Computed values

With r2SCAN, we obtain for orthorhombic Cu12Sb3AsS16 (space group Amm2) an E_f of -0.3 eV/atom.
With r2SCAN, we obtain for RhSi4 (space group P3121) an ε_2 at 0.5 eV excluding the intraband (Drude) term of 32, an ε_2 at 0.75 eV excluding the intraband (Drude) term of 29, an ε_2 at 1 eV excluding the intraband (Drude) term of 18, an ε_2 at 1.25 eV excluding the intraband (Drude) term of 20, an ε_2 at 1.5 eV excluding the intraband (Drude) term of 18 and an ε_2 at 2 eV excluding the intraband (Drude) term of 23.
With HSE06, we obtain for Rb2OsF6 (space group P-3m1) a theoretical smallest direct band-gap energy E_g,dir of 2.34 eV.
Calculations on hexagonal Hf4Al3 (space group P6/mmm) with r2SCAN yield a K_0 of 123 GPa.